* Co at the Σ7 (0001) twist grain boundary in hcp Ru, one solute atom per 1.33 nm²: RPBE (remark: the same calculation in r2SCAN missed its lab check) segregation energy from a substitutional site in bulk Ru (negative if bound) (most stable site) -0.21 eV